{"formula": "SiO₂(101) (α-cristobalite, 4.9 single silanols/nm²)", "case": "band of the Si-O stretch of OH bonded to Ru and Si (mixed with the bend of CH bonded to two C and Ru; one mode per cell) at the reacting site before the step O-Ru(C5H5)* + H2O + H2O → O-Ru(OH)* + CpH + H2O (earlier: RuCp2 binds at O-H and loses Cp as CpH), in-plane cell area of 1.6 nm²", "xc": "r2SCAN+rVV10", "remark": "such values missed their lab check in r2SCAN+rVV10", "ω_harm [cm-1]": 863}